First-principles data

zinc-blende ZnS, interstitial Mo atom
functional: r²SCAN with HSE06 band edges
remark: a lower state may be missing; such peaks were too low in GaN
emission peak if radiative (electron capture at charge +2): 1.44 eV

monoclinic Ga2O3, complex of an interstitial H atom and a Zn dopant on a Ga site, charge +1, spin 1/2, on the Ga site with 4 O at a mean 1.84 Å, about C1 symmetry, nucleus: Ga with 6 O at 1.92 to 2.06 Å, 2.04 Å from the atom with the most spin
functional: PBEsol on HSE06 geometries
net spin on the atom (in its Voronoi cell): -0.004 electrons

amorphous indium-gallium oxide (2:1 In:Ga), In atom (bonded to 5 O; 3.61 Å from the defect) at an O vacancy holding one H (charge -1; as H on metal; the missing O was bonded to 2 In and 1 Ga; nearest metals Ga at 1.9 Å, In at 2.2 Å, In at 2.3 Å, In at 3.0 Å and In at 3.6 Å)
functional: LAK on r²SCAN geometries
remark: such values missed their lab check, which had only other elements; a learned potential made the glass; it may ionize in a larger cell; metals trap two of the electrons, and in HSE06 such forms are almost never as stable as charge +1; includes a lasting rearrangement of the glass
quadrupole coupling C_Q of ¹¹⁵In: -157 MHz

rhombohedral Bi2Se3 (No. 166), Re dopant on a Bi site
functional: r²SCAN+rVV10
Bader charge of the Re atom (defect charge +2): 1.11 e
Bader charge of the Re atom (defect charge +1): 1.08 e

near-interface Si dangling bond backed by three Si, Si2N2O on Si(001), 1.0 Å into the Si from interface 2, total charge 0, reaction: Si• + H2O → Si-OH + H
functional: r²SCAN+rVV10
remark: one path at one site in one model; the bonds that change differ from those named; the released atom ends up bonded, not free; not checked against measurements
energy of the transition state relative to the neutral dangling bond alone and H2O in the gas: 0.90 eV
energy of the final state relative to the neutral dangling bond alone and H2O in the gas: -0.32 eV

diffusion of the interstitial H along the coincidence interface of Al3Sc(111) with N-terminated TiN(111), matched at 1:4 surface cells, rotated by 0°, TiN strained by -3.4% and -3.4%
functional: RPBE
remark: the same calculation in r2SCAN missed its lab check; an idealized interface
segregation energy from the same defect in bulk Al3Sc (negative if bound): -0.78 eV

OH-terminated m-ZrO2(-111) (4.5 bridging OH nm⁻²), C atom (in C6H16HfN2; bonded to 3 H and C; one of 2 alike) of the adsorbed product of the step O-H* + O-Hf(NEtMe)3* → (O)2Hf(NEtMe)2* + HNEtMe (earlier: Hf(NEtMe)4 binds at O-H and loses NEtMe as HNEtMe), coverage 0.75 per nm²
functional: r²SCAN ΔSCF on r²SCAN+rVV10 geometries
remark: its lab check passed, but had no case like this; the product may have lower forms
core-level C 1s binding energy (from the vacuum level of the adsorbate-free surface, calibrated to one measured line): 289.52 eV

α-Al2O3, Cr dopant on an Al site, charge -1, spin 2, about C1 symmetry, nucleus: Al with 6 O at 1.81 to 1.99 Å, 3.2 Å from the atom with the most spin
functional: DD-PBE0 on HSE06 geometries
quadrupole coupling eQVzz/h of ²⁷Al: -3.47 MHz
net spin on the atom (in its Voronoi cell): 0.003 electrons

first intermediate along the pathway for aqueous Zr–O cleavage by H3PO4 in ZrO2 modeled as the Zr(OH)F2-OZr(OH)3 cluster, 3 further explicit waters, etchant at 1 mol/L, a path on which the metal first binds the new group; at this point: with the bond whole and a new group other than water on the metal
functional: B3LYP-D4/C-PCM
Zr-O distance (bond to the leaving group): 1.951 Å

zincite (ZnO), complex of a Si dopant on a Zn site and an Ag dopant on a Zn site, charge +2, spin 1/2, about C1 symmetry
functional: HSE06
net spin on all the Ag atoms: 0.42 electrons
net spin on all the O atoms: 0.56 electrons
net spin on all the Si atoms: 0.00 electrons
net spin on all the Zn atoms: 0.02 electrons

the gas-phase abstraction Ru(EtCp)(dmpd) + F → Ru(cyclo[C(CH2CH2)CHCHCHCH])(dmpd) + HF, dmpd: 2,4-dimethylpentadienyl
functional: PBE0-D3(BJ)//ωB97X-D3(BJ)
remark: the same calculation in ωB97M-V missed its lab check on transition metals' reaction enthalpies
reaction enthalpy at 298 K: -87.4 kJ/mol

tetragonal Mo1 Si2 (No. 139), cleavage through a sheet of W on Mo sites in the (001) plane, C11b structure, 2.44 W per nm² or 1 per 4 primitive cells of the plane, neutral cell, cut between atomic planes 1.33 Å apart, with Si outermost on both sides
functional: RPBE on rescaled r²SCAN geometries
remark: not checked against measurements
change in the rigid work of separation per W atom (from the pure crystal's): 0.11 eV
peak traction (in rigid separation, estimated at r2SCAN's peak opening): 32.5 GPa
relative change in the peak traction (from the pure crystal's, estimated at r2SCAN's peak opening): 0.8 %